{"formula": "VOsSb", "sg": "F-43m", "xc": "r2SCAN+rVV10", "net magnetic moment μ [Bohr magnetons per atom]": 0.00}
{"formula": "triclinic calcium niobium selenide CaNbSe2", "sg": "P-1", "xc": "r2SCAN+rVV10", "net magnetic moment μ [Bohr magnetons per atom]": 0.00}
{"formula": "SrCoGe2O6", "sg": "R3", "xc": "r2SCAN+U", "net magnetic moment μ [Bohr magnetons per atom]": 0.00}
{"formula": "monoclinic rubidium calcium lead bromide Rb2CaPbBr6", "sg": "C2/m", "xc": "r2SCAN+rVV10", "net magnetic moment μ [Bohr magnetons per atom]": 0.00}
{"formula": "monoclinic lithium calcium vanadium nitride Li4Ca3V2N6", "sg": "C2/m", "xc": "r2SCAN", "net magnetic moment μ [Bohr magnetons per atom]": 0.00}
{"formula": "rhombohedral strontium cobalt oxide Sr4CoO5", "sg": "R-3m", "xc": "r2SCAN+U", "net magnetic moment μ [Bohr magnetons per atom]": 0.00}
{"formula": "tetragonal ScZrBi intermetallic", "sg": "I4/mmm", "xc": "PBE", "net magnetic moment μ [Bohr magnetons per atom]": 0.00}
{"formula": "monoclinic Pd3Au2 intermetallic", "sg": "C2/m", "xc": "r2SCAN+rVV10", "remark": "the magnetic order is undecided", "net magnetic moment μ [Bohr magnetons per atom]": 0.06}
{"formula": "rhombohedral barium platinum telluride Ba2PtTe", "sg": "R-3m", "xc": "r2SCAN+rVV10", "net magnetic moment μ [Bohr magnetons per atom]": 0.00}
{"formula": "monoclinic RaSrAt4", "sg": "P21/m", "xc": "r2SCAN+rVV10", "net magnetic moment μ [Bohr magnetons per atom]": 0.00}
{"formula": "rhombohedral MgPt(OH)6", "sg": "R3", "xc": "r2SCAN+D3", "net magnetic moment μ [Bohr magnetons per atom]": 0.00}
{"formula": "monoclinic lead manganese oxide Pb2Mn3O8", "sg": "C2/m", "xc": "r2SCAN+U+rVV10", "net magnetic moment μ [Bohr magnetons per atom]": 0.69}
{"formula": "Rb2LiTiF6", "sg": "Fm-3m", "xc": "r2SCAN+U", "remark": "the magnetic order is undecided", "net magnetic moment μ [Bohr magnetons per atom]": 0.10}
{"formula": "CdSc2Te4", "sg": "Fd-3m", "xc": "r2SCAN+rVV10", "net magnetic moment μ [Bohr magnetons per atom]": 0.00}
{"formula": "monoclinic Cs4MoO4(O2)", "sg": "C2", "xc": "r2SCAN", "net magnetic moment μ [Bohr magnetons per atom]": 0.00}
{"formula": "monoclinic EuPO3", "sg": "P21/c", "xc": "r2SCAN", "remark": "the magnetic order is undecided", "net magnetic moment μ [Bohr magnetons per atom]": 1.40}
{"formula": "monoclinic vanadium tungsten oxide V2WO8", "sg": "C2", "xc": "r2SCAN", "net magnetic moment μ [Bohr magnetons per atom]": 0.00}
{"formula": "hexagonal titanium tungsten silicide Ti2W3Si3", "sg": "P63/mcm", "xc": "r2SCAN", "net magnetic moment μ [Bohr magnetons per atom]": 0.00}
{"formula": "rhombohedral lithium strontium telluride Li2Sr2Te3", "sg": "R-3m", "xc": "PBE", "net magnetic moment μ [Bohr magnetons per atom]": 0.00}
{"formula": "monoclinic sodium tin sulfide Na2SnS3", "sg": "C2/m", "xc": "PBE", "net magnetic moment μ [Bohr magnetons per atom]": 0.00}
{"formula": "tetragonal magnesium manganese tin telluride Mg5Mn2Sn2Te3", "sg": "I4/mmm", "xc": "r2SCAN", "net magnetic moment μ [Bohr magnetons per atom]": 0.00}
{"formula": "orthorhombic cerium platinum germanide CePtGe", "sg": "Pnma", "xc": "r2SCAN", "net magnetic moment μ [Bohr magnetons per atom]": 0.00}
{"formula": "rhombohedral KCr(CO3)2", "sg": "R-3", "xc": "r2SCAN", "remark": "the magnetic order is undecided", "net magnetic moment μ [Bohr magnetons per atom]": 0.30}
{"formula": "tetragonal barium strontium titanium oxide BaSr2Ti2O7", "sg": "I4/mmm", "xc": "r2SCAN", "net magnetic moment μ [Bohr magnetons per atom]": 0.00}